Calculated properties

Compound	Case	Method	Remark	A_iso(¹⁷⁷Hf) [MHz]	Dipolar ¹⁷⁷Hf hyperfine coupling constant T (A∥ = a_iso + 2T) [MHz]
monoclinic HfO₂	Nᵢ defect, charge 0, spin 1/2, about C1 symmetry, nucleus: Hf with 7 O at 2.07 to 2.30 Å and 1 N at 2.21 Å, 2.21 Å from the atom with the most spin	r2SCAN on HSE06 geometries	the isotropic part lacks core polarization	-12.8	0.23